(110)-oriented orthorhombic LiNO2 surface [Imm2, No. 44], 13.9 Å thick; revTPSS (remark: doubtful: it includes the strain energy of another functional's geometry); surface energy 0.07 J/m²
tetragonal lithium beryllium phosphide (LiBeP) [P4/nmm, No. 129], (100) slab, 5.4 Å thick; PBE+D3(BJ) (remark: doubtful: it includes the strain energy of another functional's geometry); surface energy 1.18 J/m²